Compound, Space group, System, Method, Density of states within about 0.4 eV of the Fermi level [states/eV per atom]
VTaNbC3, P3m1, "neutral Ta vacancy (site 2 of 2), 48-atom cell", r2SCAN+rVV10+SOC, 0.356